RPA@r2SCAN gives Hf3ZrS8 [Cm] an excess enthalpy over a mechanical mixture of P63mc ZrS2 and P63mc HfS2 of -5.100 meV/atom.